Calculated properties

| crystal | space group | method | remark | formation energy referenced to the I4mm phases of Pb₄SnS₄Se and Pb₄SnS₄Te [meV per atom] |
|---|---|---|---|---|
| ordered Pb₄SnS₄Te₀.₅Se₀.₅ | Amm2, No. 38 | revTPSS | doubtful: it includes the strain energy of another functional's geometry | 8.203 |